Simulation summary

| formula | theory | remark | log10 of the desorption rate constant in s⁻¹ (200 °C) | log10 of the desorption rate constant in s⁻¹ (300 °C) | log10 of the desorption rate constant in s⁻¹ (400 °C) |
|---|---|---|---|---|---|
| cyclo[CH(SiH₃)CHCHCHCH] species on mixed Ni/Si-terminated NiSi(010) (indexed in the b < a < c cell) | detailed balance with unit sticking on r2SCAN+rVV10//rev-vdW-DF2 | the same calculation in rev-vdW-DF2 missed its lab check on binding energies | -13.7 | -7.7 | -3.6 |
| C₆H₆ on Pt(111) | detailed balance with unit sticking on r2SCAN+rVV10//rev-vdW-DF2 | the same calculation in rev-vdW-DF2 missed its lab check on binding energies | -9.1 | -4.4 | -1.1 |
| Al(C2H5)3 adsorbed on Al/Cu-terminated η2-CuAl(001) (axes b < c < a) | detailed balance with unit sticking on r2SCAN+rVV10//rev-vdW-DF2 | the same calculation in rev-vdW-DF2 missed its lab check on binding energies; some starts fell apart, so it may be short-lived | 0.7 | 3.8 | 5.9 |
| AlH2F adsorbed on Al-terminated Ni2Al3(10-11) | detailed balance with unit sticking on r2SCAN+rVV10//rev-vdW-DF2 | the same calculation in rev-vdW-DF2 missed its lab check on binding energies | -9.1 | -4.6 | -1.4 |